compound & space group & system & theory & remark & electron work function [eV] & measured \\
\hline
dititanium nitride (Ti₂N) & P4₂/mnm & (101) face, anti-rutile-type structure, 15.5 Å slab, relaxed in the 1×1 cell, cut between atomic planes 1.05 Å apart, with Ti outermost on both sides & r2SCAN & r2SCAN probably overstates the clean faces' magnetism & 3.46 & - \\
Co & Fm-3m & (7 -1 1) surface, unreconstructed, vicinal to (100) & PBEsol & not checked against measurements & 4.66 & - \\
Ni & Fm-3m & (354) surface, unreconstructed, vicinal to (111) & RPBE on rescaled PBEsol geometries & not checked against measurements & 4.58 & Ni (Fm-3m): work function = 5.04 eV \\